First-principles data

Calculations on an O atom (bonded to 2 Ga and 1 Zn at 1.87 to 1.99 Å) in a-InGaZnO4 (low density, 4.75 g/cc) (no defects, quench #7) with HSE06 on r2SCAN geometries (remark: such values missed their lab check; a learned potential made the glass) yield a ¹⁷O quadrupole coupling constant (C_Q) of 4.90 MHz.

With r2SCAN meta-GGA, we obtain for a Si vacancy defect in quartz (silicon(IV) oxide) (P3221, trigonal) (μ_tot(q = 0) = 0 μB, μ_tot(q = -1) = 1 μB, q = -1 in a metastable atomic configuration) (remark: a lower electronic state was found; one charge is never the lowest (negative U); from an extrapolated curve; such values missed their lab check) an energy released on relaxing charge state -1 from the equilibrium geometry of charge state 0 to its own of 3.90 eV.